At the r2SCAN level, Nb1 Ta1 W2 (Cmm2) shows a bulk modulus of 246 GPa.

According to PBEsol, C3 Mo1 Si2 (P3m1) has a bulk modulus of 225 GPa.